Simulation summary

Task: estimate the GGA-PBEsol result for LiSb₃O₄Cl₂ (Amm2) (remark: doubtful).
Answer: mean electron mass 0.56 electron masses

Q: What does r²SCAN give for Cs₂GeBr₄ClI (I4mm)?
A: The mean electron mass is 0.40 electron masses.

Task: estimate the GGA-PBEsol result for Cs₄MgAsP (R3m).
Answer: mean electron mass 0.25 electron masses

Q: What does r2SCAN-L give for Zn₄Se₂STe (I4̄2m)?
A: The mean electron mass is 0.13 electron masses.

Task: estimate the N12 result for CsZnCd3PAs2 (Fmmm) (remark: doubtful: the gap is so narrow that the bands may be inverted).
Answer: mean electron mass 0.20 electron masses

Q: What does HLE16 give for magnesium azide (MgN₆) (Fddd)?
A: The mean electron mass is 2.94 electron masses.

Task: estimate the GGA-PBEsol result for Li₂Cu₂TiS₄ (I4̄2m).
Answer: mean electron mass 1.70 electron masses

Task: estimate the GLLB-SC result for Sr₃SiN₃ (R3̄).
Answer: mean electron mass 1.64 electron masses